First-principles data

crystal & symmetry & case & functional & result \\
\hline
ordered GaSc$_{0.5}$Al$_{1.5}$N$_{2}$P & #8 & +2% biaxial strain in the (001) plane, other dimensions held & GGA-PBEsol & E(ε) − E(0) 9.076 meV per atom; average in-plane stress (tensile positive) 4.995 GPa \\
CuCoSnSe$_{4}$ & #74 & +2% biaxial strain in the (001) plane & HSE & cell length a 7.524 Å; cell parameter along the b axis 7.689 Å; c 10.33 Å; crystal density 6.193 g cm⁻³; nearest-neighbor distance averaged over all atoms 2.471 Å; shortest Se–neighbor distance in the first coordination shell 2.417 Å \\
CuHg$_{2}$GaTe$_{4}$ & #82 & - & GGA-PBEsol & lowest zone-center optical phonon frequency (negative if imaginary) 28.94 cm^-1 \\
Y5Cu4Ga & P4/mmm & -1.2% uniaxial strain along [001] & GGA-PBEsol & cell volume per atom 20.3 Å3/atom \\